| Crystal | Space group | Method | Enthalpy of formation [eV per atom] | measured |
|---|---|---|---|---|
| tetragonal Al₁₂CdNi₃Zn₂ | I4/mcm, #140 | DFT (r2SCAN) | -0.21 | - |
| rhombohedral Ga₃In₂NO₆ | R3m, #160 | DFT (r2SCAN) | -1.74 | - |
| orthorhombic Cs₂Sb₃ | Fmmm, #69 | r2SCAN+rVV10 | -0.51 | - |
| tetragonal HfTeTi | P4/nmm, #129 | r2SCAN+D4 | -0.56 | - |
| triclinic As₂Cd₃HgIn₂S₄ | P1, #1 | HSEsol | -0.52 | - |
| tetragonal LaSr₂ | P4/nmm, #129 | DFT (r2SCAN) | 0.04 | - |
| bixbyite O₃Ti₂ | Ia3̄, #206 | r2SCAN+U | -3.15 | O3Ti2 (β, R-3c): formation enthalpy = -1520.9 kJ/mol, or -3.1526 eV/atom (298 K) |
| Ba2TcSi7O18 | P312 | r2SCANh | -3.00 | - |
| orthorhombic GaN₆P₃ | Fdd2, #43 | DFT (r2SCAN) | -0.48 | - |
| cubic CdHgIn₄Se₈ | F4̄3m, #216 | r2SCAN+rVV10 | -0.64 | - |
| tetragonal GaN₂Y | I4̄2d, #122 | DFT (r2SCAN) | -1.06 | - |
| tetragonal Ag₂MgS₄Sn | I4̄2m, #121 | DFT (r2SCAN) | -0.65 | - |
| Sr3Ir | Cmcm | optB86b-vdW | -0.19 | - |
| orthorhombic AlSb | Pbam, #55 | r2SCAN+rVV10 | -0.19 | AlSb (zincblende, F-43m): formation enthalpy = -50.2 kJ/mol (300 K) |
| orthorhombic As₂HgSr₂ | Cmc2₁, #36 | r2SCAN+rVV10 | -1.07 | - |
| hexagonal BS | P6₃/mmc, #194 | HSE06+D3 | -0.50 | - |
| Cs2W3Mo3Te6 | P-6 | r2SCAN+rVV10 | -0.51 | - |
| HfBeSi | P63/mmc | DFT (r2SCAN) | -0.69 | - |
| triclinic Ge₂HfNiO₇ | P1, #1 | DFT (r2SCAN) | -2.19 | - |
| tetragonal GeMg₂P₂Se | I4̄m2, #119 | r2SCAN+rVV10 | -0.68 | - |
| orthorhombic GaNaTe₂ | Pmc2₁, #26 | DFT (r2SCAN) | -0.68 | - |
| rhombohedral O₅Rb₂Si₂ | R3̄, #148 | DFT (r2SCAN) | -2.71 | O5Rb2Si2 (phase not stated): formation enthalpy = -589.3 kcal/mol (298 K) |
| IrPtSi | P4/nmm | DFT (r2SCAN) | -0.73 | - |
| rhombohedral CNb₂Rh | R3̄m, #166 | DFT (PBEsol) | -0.47 | - |